First-principles data

crystal	symmetry	theory	bulk modulus K [GPa]
BaCuBiTe3	P21/m	PET-OMat-S (machine-learned potential)	28